Calculated properties

HgCdSTe in No. 160, Se substitutional on Te, 1 in 7; GGA-PBEsol; unit-cell edge length a: 4.350 Å; cell length c: 21.32 Å; mean dopant-site bond length (CN = 4): 2.631 Å; atomic volume change ΔΩ/Ω0: -1.421 %
Cu2ZnGeTe4 in I-4, under +0.8% of biaxial strain in the (001) plane; GGA-PBEsol; unit-cell edge length a: 6.023 Å; cell length c: 11.80 Å
Pt8GeSi7 in No. 6, As substitutional on Si (site 2 of 7), 7.14% As; GGA-PBEsol; unit-cell edge length a: 5.944 Å; b lattice parameter: 3.629 Å; cell length c: 11.28 Å; mean dopant-site bond length (CN = 8): 2.704 Å; atomic volume change ΔΩ/Ω0: 1.029 %
Ti3Zr2HfN6 in No. 8; r²SCAN; unit-cell edge length a: 13.64 Å; b lattice parameter: 3.120 Å; cell length c: 6.239 Å; ∠(a, c) of the conventional cell: 103.4 degrees
Pb3SSe2 in C2/m, Al substituting for Pb (site 2 of 2), 1 in 15; r²SCAN; unit-cell edge length a: 7.539 Å; b lattice parameter: 12.87 Å; cell length c: 4.296 Å; mean dopant-site bond length (CN = 6): 2.600 Å; atomic volume change ΔΩ/Ω0: -1.500 %
GeBi2Sb2Te7 in No. 156; rev-vdW-DF2; unit-cell edge length a: 4.346 Å; cell length c: 23.82 Å
ZrHfO4 in No. 115; GGA-PBEsol; unit-cell edge length a: 3.569 Å; cell length c: 5.154 Å; ρ: 8.440 g/cm3; mean distance to the closest neighbouring atom: 2.067 Å; mean separation ⟨d⟩ between zirconium and its 4 closest neighbors: 2.073 Å
CdPbSeTe in No. 160, Cl substitutional on Te, 14.3% Cl; r²SCAN; unit-cell edge length a: 4.310 Å; cell length c: 21.29 Å; mean dopant-site bond length (CN = 6): 3.171 Å; atomic volume change ΔΩ/Ω0: -0.489 %